At the PBEsol ΔSCF on r²SCAN+rVV10 geometries level, an O atom (bonded to S, and to Al of the surface) of intact adsorbed SO2 on clean (110) surface of NiAl (at a coverage of 1.08/nm²) (remark: not checked against measurements) shows a BE(O 1s) + Φ(adsorbate-free surface) − BE(O 1s, O bonded to S in SO2 gas) of -4.08 eV.

At the PBEsol ΔSCF on HSE06 geometries level, an O atom (bonded to 3 Al at 1.75 to 1.83 Å; 2.4 Å from the defect's centre; 1.3 Å into the amorphous Al2O3 from the interface at the N face (000-1) of Al0.25Ga0.75N) at an O vacancy (charge 0; 2.9 Å into the amorphous Al2O3 from the interface at the N face (000-1) of Al0.25Ga0.75N) in a stack of Al2O3/Al0.25Ga0.75N(0001) (remark: atoms' shifts narrowly missed their lab check; one small model of the interface; the glass has partly ordered) shows a ΔE_B(O 1s) referenced to the average line position inside the a-Al2O3 layer without the defect of 0.56 eV, an initial-state contribution to the O 1s core-level shift relative to the mean line position inside defect-free amorphous Al2O3 of 0.68 eV and an O 1s final-state shift, referenced to the mean peak position in the interior of the pristine amorphous Al2O3 of -0.12 eV.

At the PBEsol ΔSCF on HSE06 geometries level, an O atom (bonded to 2 Si at 1.63 to 1.65 Å with an angle of 143°; 4.8 Å from the defect's centre; 0.6 Å into the amorphous SiO2 from the interface) at a regular Si-Si bond with added S (charge 0; 1.6 Å into the Si from the interface) in a stack of SiO2 on Si(001) (model 2) (remark: atoms' shifts narrowly missed their lab check; one small model of the interface; the passivant doesn't stay bonded at the defect; the named bond stays whole, and another breaks) shows a ΔE_B(O 1s) referenced to the average line position inside the a-SiO2 layer without the defect of -0.88 eV, an initial-state contribution to the O 1s core-level shift relative to the mean line position inside defect-free amorphous SiO2 of 0.07 eV and an O 1s final-state shift, referenced to the mean peak position in the interior of the pristine amorphous SiO2 of -0.95 eV.

At the HSE06 ΔSCF on r²SCAN geometries level, N on O's site next to a vacancy of O in HfZrO4 (Pc) (polar orthorhombic phase, Hf and Zr in alternate (001) planes, charge -1, on the O site with 2 Hf at 2.12 to 2.24 Å and 2 Zr at 2.15 to 2.26 Å and the O site with 2 Hf at 2.13 to 2.25 Å and 2 Zr at 2.13 to 2.26 Å, atom: O with 2 Zr at 2.10 to 2.15 Å and 1 Hf at 2.12 Å, 4.3 Å from the defect) (remark: such values missed their lab check) shows an O 1s core-level shift relative to the same site in the perfect crystal of -0.31 eV and an O 1s core-level binding energy shift relative to the average over O sites in the perfect crystal of -0.55 eV.